strontium copper rhodium nitride (SrCu<sub>2</sub>RhN<sub>3</sub>) (space group Pmm2) by r2SCAN → heat of formation -0.06 eV/atom
CsK2LiGe4 (space group Pnma) by r2SCAN → magnetic moment per atom 0.00 μ_B/atom
CsPO3 (space group P-421c) by r²SCAN0 → calculated band gap E<sub>g</sub> 8.30 eV
manganese scandium titanium oxide (MnScTiO<sub>5</sub>) (space group P2<sub>1</sub>2<sub>1</sub>2<sub>1</sub>) by r²SCAN+U → site magnetic moment (max.) 3.29 μ_B, μ_0M_s 0.00 T, E(lowest non-FM order) − E(FM) -4 meV per magnetic atom
nickel niobium nitride (NiNbN<sub>2</sub>) (space group R-3m) by PBEsol → site magnetic moment (max.) 0.70 μ_B, μ_0M_s 0.22 T, modulus of the electron spin polarization P(E<sub>F</sub>) 72 %, E(lowest non-FM order) − E(FM) 7 meV per magnetic atom
Bi3GaSe6 (space group P21/m) by r²SCAN+rVV10 → mean atomic volume 28.8 Å^3/atom
Nb5CuB3 (space group P-1) by r2SCAN → mean atomic volume 13.0 Å^3/atom
Li<sub>5</sub>AsH<sub>2</sub> (space group Cmmm) by r²SCAN+rVV10 → bulk modulus 34 GPa
hafnium molybdenum oxide (HfMo<sub>3</sub>O<sub>6</sub>) (space group C2/m) by r2SCAN → mean atomic volume 12.3 Å^3/atom
niobium silicide (Nb<sub>5</sub>Si<sub>3</sub>) (space group I4/mcm) by r2SCAN → exothermicity of the H<sub>2</sub> uptake reaction 0.17 eV per molecule, relative mass taken up as H<sub>2</sub> in the first step 0.43 %
BiGaO3 (space group Pcca) by r²SCAN+rVV10 → mean atomic volume 13.7 Å^3/atom
thallium ruthenium oxide (TlRuO<sub>4</sub>) (space group P2<sub>1</sub>/c) by HSE06 → calculated band gap E<sub>g</sub> 1.76 eV
Mg<sub>2</sub>FeScMo<sub>2</sub>O<sub>8</sub> (space group Pmma) by HSE06 → mean atomic volume 11.2 Å^3/atom
titanium iron nitride (Ti<sub>3</sub>FeN) (space group Pm-3m) by PBEsol → heat of formation -0.81 eV/atom
Sr<sub>2</sub>AgCdSnBi (space group P3m1) by r²SCAN+rVV10 → bulk modulus 43 GPa
Zn<sub>2</sub>Sb<sub>2</sub>O<sub>5</sub> (space group Pbam), NM calculation by r²SCAN+U+rVV10 → heat of formation -1.53 eV/atom
NiPd3Se (space group P21), u: 6.5, double counting: fixed, bands: pbesol, kelvin: 600 by PBEsol+DMFT at 600 K with U = 6.5 eV and a fixed double counting → percentage of magnetic-ion-derived states at the poorer edge of the DMFT gap E<sub>g</sub>, reported as 0 if E<sub>g</sub> is zero or set by a wide band 0.00 %
tin selenide (SnSe<sub>2</sub>) (space group C2/m), NM calculation by r²SCAN+rVV10 → ρ 4.50 g cm⁻³, cohesive energy per atom 3.27 eV/atom; vs experiment: SnSe2 (P-3m1): cohesive energy 3.03 eV per atom (heats of formation); SnSe2 (trigonal, P-3m1): density 6.01 g/cm³
iridium silicide (Ir<sub>4</sub>Si<sub>3</sub>) (space group Ia-3d) by r2SCAN → heat of formation -0.57 eV/atom
LiBa3RuNb4O15 (space group Pmc21), (111) surface by r2SCAN → surface energy σ 1.04 J m⁻²
scandium silicide (Sc<sub>4</sub>Si<sub>3</sub>) (space group Pmc2<sub>1</sub>) by r2SCAN → ρ 3.28 g cm⁻³, decomposition energy ΔE<sub>d</sub> (compound minus competing phases) 34 meV atom⁻¹, cohesive energy per atom 5.10 eV/atom, density of states at the Fermi energy 0.75 per eV per atom
GeS2 (space group I-42d) by HSE06 → magnetic moment per atom 0.00 μ_B/atom
Pd3Sb2S6 (space group R-3m), no spin by vdW-DF3-opt2 → ρ 4.28 g cm⁻³
lithium manganese titanium oxide (Li<sub>8</sub>Mn<sub>3</sub>Ti<sub>4</sub>O<sub>15</sub>) (space group Cm) by r²SCAN+U → stabilization energy of the most stable spin configuration found, collinear or not, relative to the trial's own configuration 34.4 meV per magnetic atom, noncollinear stabilization energy with the crystal structure held fixed 34.8 meV per magnetic atom, angle between the nearest non-collinear spins 121 deg, energy gain of noncollinear order over the lowest collinear state 24.6 meV per magnetic atom, stabilisation energy of non-coplanar magnetic order with respect to the lowest-energy planar or collinear order 0.0 meV per magnetic atom, energy of the FM state above the lowest magnetic order (collinear or noncollinear) 295 meV per magnetic atom